DFT-PBEsol gives Al2GaNP2 (P3m1) a lattice constant a of 3.641 Å, a lattice constant c of 8.959 Å, a density of 3.224 g/cm³, a mean distance to the nearest neighbour of 2.137 Å and a shortest distance between two atoms of 1.884 Å.

DFT-PBE predicts that ordered Cd0.5Zn0.5Se (R3m, No. 160) has a lattice constant a of 4.211 Å and a lattice constant c of 20.80 Å.

DFT-PBEsol gives InAs (P3m1) a lattice constant a of 4.298 Å and a lattice constant c of 7.069 Å.

PBE+D3(BJ) gives P(Se) (site 1 of 4) in NbW2MoSe8 (Imm2, No. 44) (12.5% P) a lattice constant a of 3.317 Å, a lattice constant b of 24.75 Å, a lattice constant c of 5.731 Å, a mean distance from the doped site to its 3 nearest neighbours of 2.420 Å and a change in volume per atom of -2.228 %.

DFT-PBEsol gives PtAu2Cu9 (P-3m1, No. 164) a lattice constant a of 5.222 Å, a lattice constant c of 6.387 Å, a density of 12.78 g/cm³, a mean distance to the nearest neighbour of 2.591 Å and a shortest distance between two atoms of 2.584 Å.

DFT-PBE predicts that Mn substituting for Ta in Ta2Nb4C3 (P-3m1) (25% Mn) has a lattice constant a of 3.118 Å, a lattice constant c of 14.68 Å, a mean distance from the doped site to its 3 nearest neighbours of 2.001 Å and a change in volume per atom of -2.583 %.

DFT-PBEsol predicts that Ga(Al) (next to 4 Ag and 8 Al) in AgAl3 (Cmmm, No. 65) (1 in 24) has a lattice constant a of 5.642 Å, a lattice constant b of 8.012 Å, a lattice constant c of 2.885 Å, a mean distance from the doped site to its 12 nearest neighbours of 2.857 Å and a change in volume per atom of 0.074 %.

DFT-PBEsol gives ordered Mg0.75Zn0.25O (Cmmm, No. 65) a lattice constant a of 5.971 Å, a lattice constant b of 8.451 Å, a lattice constant c of 2.992 Å, a density of 4.450 g/cm³, a mean distance to the nearest neighbour of 2.101 Å and a mean distance from O to its 6 nearest neighbours of 2.113 Å.